Computed values

gaseous BH2(NiPr2), name: (diisopropylamino)borane by ωB97M-V//ωB97X-D3(BJ) => nitrogen 2p content of the orbital vacated by vertical electron removal 58 %, carbon 2p content of the orbital vacated by vertical electron removal 19 %, boron 2p content of the orbital vacated by vertical electron removal 15 %, r.m.s. radius of the orbital that loses an electron on vertical ionisation 1.6 Å